DFT results

TlGaPAs (Pmm2) (-1% uniaxial strain along [001]) was studied in PBEsol, where its computed band gap equals 0.00 eV. In₈NAs₄Sb₃ (P3m1) was studied in PET-OMAD-S (machine-learned potential), where its volume equals 28.8 Å³ per atom. Ta₃VO₁₀ (tantalum vanadium oxide) (Amm2) was studied in PBEsol, where its computed band gap equals 1.96 eV. Li₄HgGeO₄ (C2/m) (at 3 GPa) was studied in PBEsol, where its lattice constant a equals 12.60 Å, its lattice constant b equals 2.891 Å, its lattice constant c equals 5.792 Å, its density equals 5.904 g/cm³, its mean distance to the nearest neighbour equals 1.912 Å and its shortest distance from Hg to its first shell of neighbours equals 1.999 Å. Within WC, CuAgB₂H₈ (P3m1) is found to have a computed smallest direct gap of 2.555 eV. Within PBE, In₄O₄SeTe (C2/m) is found to have a density of 6.149 g/cm³, a mean distance to the nearest neighbour of 2.332 Å, a lattice constant a of 13.29 Å, a lattice constant b of 3.739 Å, a lattice constant c of 8.339 Å and a β of the conventional cell of 107.9 °. Within revPBE, PdMn (Pm-3m) (on the lattice of NiMn) is found to have a magnetic moment of 2.11 μB per atom. Within PBEsol, Sn₃SeTe₂ (P3̄m1) (at 2 GPa) is found to have a volume of 28.3 Å³ per atom. A 2D sheet of InSbSTe₂ was studied in PW91 (remark: doubtful), where its electron affinity equals 5.30 eV. PdNiTe2Se2 (P2/m) was studied in r²SCAN, where its density of states within about 0.2 eV of the Fermi level equals 0.463 states/eV per atom. Within PBEsol, rocksalt vanadium monocarbide is found to have a density of states within about 0.2 eV of the Fermi level of 0.544 states/eV per atom, a mean Fermi velocity of 4.802 10⁵ m/s, a Young's modulus (Hill average) of 550.1 GPa, an elastic constant C11 of 701.8 GPa, an elastic constant C12 of 142.7 GPa and an elastic constant C44 of 194.8 GPa. Experimentally, VC (Fm-3m) has a Young's modulus of 430 GPa (cubic). Sn2PbSi (Pmm2) was studied in PBE, where its density of states within about 0.2 eV of the Fermi level equals 0.120 states/eV per atom.